orthorhombic Ba2In2O5, uniaxially strained by +1% along [100]
functional: WC
CBM effective mass: 0.24 m_0

SrSc2TiO6 (R32)
functional: revPBE
CBM effective mass: 1.19 m_0

monoclinic KH2PO3S (Cm, monoclinic), +3% (100) biaxial strain, out-of-plane dimension fixed
functional: rSCAN
CBM effective mass: 0.46 m_0

tetragonal CsTlFBr (P4mm, tetragonal)
functional: PBE+rVV10L
CBM effective mass: 0.45 m_0

monoclinic WCr3O12 (Pm, monoclinic)
functional: rev-vdW-DF2
CBM effective mass: 1.72 m_0

tetragonal Al2SbAs (P-4m2, tetragonal)
functional: rSCAN
CBM effective mass: 0.15 m_0

SnSiO4 (I-4m2)
functional: mBJ
CBM effective mass: 0.38 m_0

tetragonal Pb2SnTiO6 (P4mm, tetragonal)
functional: PBE
CBM effective mass: 0.46 m_0

Ge2SbAsS5 (P3m1)
functional: PBE
CBM effective mass: 1.12 m_0

GeSi3 (P3m1), +2.4% biaxial strain in the (0001) plane, other dimensions held
functional: GLLB-SC
CBM effective mass: 0.29 m_0

trigonal PbZnNCl (P3m1, trigonal)
functional: PBE+D3(BJ)
CBM effective mass: 0.34 m_0

rhombohedral CaCN2 (R-3m, rhombohedral), shear strain of +1.5% between the [0001] and [1-100] directions
functional: LDA
CBM effective mass: 0.58 m_0

orthorhombic In6P5As (C222, orthorhombic), (001) in-plane biaxial strain of -2.4%
functional: r2SCAN+D3(BJ)
CBM effective mass: 0.07 m_0

rhombohedral YSc2In2N5 (R-3m, rhombohedral), (0001) in-plane biaxial strain of +0.8%
functional: PBE
CBM effective mass: 0.36 m_0

Sb2SSeI2, isolated sheet
functional: PBE+D3
CBM effective mass: 0.47 m_0

trigonal MgSiN2 (P3m1, trigonal)
functional: PBE
CBM effective mass: 0.27 m_0